Within DFT (r2SCAN), tetragonal Ti2RuPt (space group P4/mmm, #123) is found to have a reflectance trough wavelength of 510 nm and a reflectivity at the dip of 48 %. Within DFT (r2SCAN), tetragonal VCrMn2 (space group P4/mmm, #123) is found to have a reflectance trough wavelength of 480 nm and a reflectivity at the dip of 43 %. Within DFT (r2SCAN), Y3SnC (space group Pm-3m) is found to have a reflectance trough wavelength of 420 nm and a reflectivity at the dip of 35 %. rhombohedral Tb2PtAl6Si4 (space group R-3m, #166) was studied in DFT (r2SCAN), where its reflectance trough wavelength equals 460 nm and its reflectivity at the dip equals 44 %.